crystal, symmetry, system, method, result
InAlP2(001) covered by TiGe2, -, -, DFT (r2SCAN), interface energy 0.726 J/m²
chalcopyrite BeSiAs2, I-42d, (102) surface, DFT (r2SCAN), surface energy 1.1 J/m2